At the r2SCAN+rVV10 level, Ag2CdSiTe2Se2 (P1, no. 1) shows a compression modulus of 35 GPa.
At the r2SCAN level, Ca5TiSn4(BO3)10 (P-1, no. 2) shows a compression modulus of 129 GPa.